DD-r2SCANH predicts that Cs2 La2 S1 Se3 (P3m1) has a theoretical band gap of 3.71 eV.
DFT (PBEsol) gives Cu3 Ir1 (Pmm2) a volume of 12.2 Å³ per atom.
v2-sregTM gives Cl5 O1 Rb2 W1 (I4mm) a density of states within about 0.2 eV of the Fermi level of 0.449 states/eV per atom.
DFT (PBEsol) gives Cu2 Mg1 Te4 V1 (I$\bar{4}$2m) (on the lattice of MgCu2SnTe4) a net magnetic moment of 0.12 μB per atom.